When the (100) surface of K2TiF5 in Immm (4.0 Å film) is calculated with hybrid DFT (HSE06), the maximum local spin moment is 0.738 Bohr magnetons.